Calculated properties

TASK predicts that Cs₂LiScCl₆ (P3̄m1) has a computed difference between the minimum direct gap and the fundamental gap with the TASK functional of 0.00 eV.